compound, space group, case, functional, result, experimental value
ordered In0.5Al0.5P0.5As0.5, P3m1, -, r²SCAN, lattice constant a 4.082 Å; unit-cell edge length c 20.19 Å; density 4.236 g/cm3; mean nearest-neighbor separation 2.468 Å, -
selenium, Pmma, "(001) biaxial strain, ε = +1.5%", r²SCAN+D3(BJ), lattice constant a 8.407 Å; lattice constant b 2.741 Å; unit-cell edge length c 4.169 Å; density 5.460 g/cm3; mean nearest-neighbor separation 2.621 Å; min. Se–1NN distance 2.621 Å, "unstrained Se (gray (metallic), hexagonal, P3121): density = 4.81 g/cm³ (293 K)"
AgCrSi, Pnma, -, PBE, lattice constant a 6.245 Å; lattice constant b 3.888 Å; unit-cell edge length c 7.647 Å, -
Si3P4, P6_3/m, at 0.5 GPa, PBE, lattice constant a 9.762 Å; unit-cell edge length c 3.670 Å; density 2.283 g/cm3; mean nearest-neighbor separation 2.250 Å; min. Si–1NN distance 2.246 Å; longest Si bond length in the first coordination shell 2.258 Å, -
ordered Ge0.625Si0.375, P3m1, -, r²SCAN, lattice constant a 3.936 Å; unit-cell edge length c 25.85 Å; density 4.284 g/cm3; mean nearest-neighbor separation 2.401 Å; min. Si–1NN distance 2.355 Å; longest Si bond length in the first coordination shell 2.420 Å, -
ordered Hf0.5Ti0.5N, P4/mmm, at 2.5 GPa, PBEsol, lattice constant a 3.085 Å; unit-cell edge length c 4.353 Å; density 10.20 g/cm3; mean nearest-neighbor separation 2.177 Å; min. Ti–1NN distance 2.177 Å; longest Ti bond length in the first coordination shell 2.181 Å, -
PbSi5C3Ge3, P3m1, -, rev-vdW-DF2, lattice constant a 3.165 Å; unit-cell edge length c 22.10 Å; density 5.211 g/cm3; mean nearest-neighbor separation 2.210 Å; min. Ge–1NN distance 2.434 Å; longest Ge bond length in the first coordination shell 2.607 Å, -
sodium lanthanum titanate, I-42m, -, r²SCAN, lattice constant a 5.430 Å; unit-cell edge length c 7.820 Å; density 5.093 g/cm3; mean nearest-neighbor separation 2.063 Å, -
GeSi3C4, P3m1, -, PBEsol, lattice constant a 3.115 Å; unit-cell edge length c 10.20 Å; density 3.973 g/cm3; mean nearest-neighbor separation 1.894 Å; min. C–1NN distance 1.875 Å; longest C bond length in the first coordination shell 1.990 Å, -
ordered NaCl0.6I0.4, C2/m, "(001) biaxial strain, ε = -0.5%", PBE, lattice constant a 14.03 Å; lattice constant b 4.263 Å; unit-cell edge length c 10.58 Å; density 2.860 g/cm3; mean nearest-neighbor separation 2.896 Å; min. Na–1NN distance 2.794 Å, -
ordered Sn0.5Ge0.5Se0.25Te0.75, Cm, +0.75% strain applied along the [001] axis, r²SCAN, lattice constant a 14.38 Å; lattice constant b 4.273 Å; unit-cell edge length c 7.895 Å; density 5.930 g/cm3; mean nearest-neighbor separation 2.825 Å; min. Ge–1NN distance 2.813 Å, -
Ni3CoSi8, Pm-3m, -, PBE, lattice constant a 5.407 Å; density 4.828 g/cm3; mean nearest-neighbor separation 2.329 Å; min. Co–1NN distance 2.323 Å; longest Co bond length in the first coordination shell 2.323 Å, -